Simulation summary

Task: estimate the PBEsol+U result for double perovskite In$_{2}$MnNiO$_{6}$.
Answer: total magnetic moment per atom 0.5 μ_B/atom

Task: estimate the PBEsol result for the Al$_\text{Ge}$ defect in Sn$_{4}$GeSi$_{3}$ (Amm2, No. 38) (substitution level 1/4).
Answer: ΔE$_{sub}$ 0.5 eV

Q: What does DD-RSH-CAM give for the Bi$_\text{Te}$ defect in Mo$_{2}$SSe$_{2}$Te (P3m1, No. 156) (substitution level 1/4) (remark: doubtful: a missing or small moment may come from starting with too little spin, or none)?
A: The net spin magnetic moment per cell is 0.000 Bohr magnetons and the maximum local spin moment is 0.000 Bohr magnetons.

Q: What does PBEsol give for the Mo$_\text{Si}$ defect in orthorhombic BeSiN$_{2}$ (Pna2$_{1}$, No. 33) (substitution level 1/8)?
A: The ΔE$_{sub}$ is 5.1 eV.

Q: What does LDA give for a (001)-oriented Ti$_{2}$Rh$_{3}$ surface (I4/mmm, No. 139) (slab thickness = 14.9 Å)?
A: The density of states N(E) averaged over approximately E$_{F}$ ± 0.2 eV is 0.677 states/eV per atom.

Task: estimate the r2SCAN result for the Ba$_\text{Sr}$ defect in SrIn$_{2}$SnO$_{6}$ (R3, No. 146) (substitution level 1/4).
Answer: computed maximum gap around the Fermi energy 1.896 eV and computed E$_{gap}$ (HOMO-LUMO) 1.896 eV

Q: What does PET-OMAD-S (machine-learned potential) give for Y$_{2}$TaNb$_{3}$Ge$_{4}$ (C222, No. 21)?
A: The bulk modulus K is 125 GPa.

Task: estimate the HISS result for a (001)-oriented Mg$_{6}$Pt$_{5}$Ag surface (P2/m, No. 10) (slab thickness = 13.7 Å).
Answer: computed E$_{g}$ 0.0 eV

Task: estimate the r2SCAN result for the Ge$_\text{In}$ defect in Ti$_{3}$In (Pm$\bar{3}$m, No. 221) (substitution level 1/8).
Answer: ΔE$_{sub}$ -0.9 eV

Q: What does TASK give for the (101) surface of PdS (P42/mmc) (15.1 Å film)?
A: The electron affinity χ is 5.3 eV.

Q: What does SOGGA give for the W$_\text{Nb}$ defect in a sheet of Nb$_{3}$Br$_{8}$ (substitution level 1/9)?
A: The WF is 4.4 eV.

Task: estimate the HSE06 result for a (010)-oriented Tl$_{3}$SeF surface (P2$_{1}$/m, No. 11) (slab thickness = 4.2 Å).
Answer: IP 4.5 eV

Task: estimate the r2SCAN+SOC result for the Hf$_\text{Ta}$ defect (site 4 of 4) in Ta$_{4}$Cr$_{2}$C$_{3}$ (P3m1, No. 156) (substitution level 1/16) (remark: doubtful: it includes the strain energy of another functional's geometry).
Answer: ΔE$_{sub}$ 0.2 eV

Q: What does r2SCAN give for a sheet of SnGeSb$_{4}$Te$_{8}$ (C2/m, No. 12) (layer number N = 1)?
A: The hole effective mass (harmonic mean over directions) is 0.384 m_0.

Task: estimate the HISS result for a (100)-oriented K$_{2}$Sn$_{3}$Te$_{5}$ surface (C2/m, No. 12) (slab thickness = 13.6 Å).
Answer: computed lowest direct bandgap 0.849 eV

Q: What does HSE06 give for the (100) surface of Zr2Co2Sn (Cmmm) (7.8 Å film)?
A: The WF is 3.9 eV.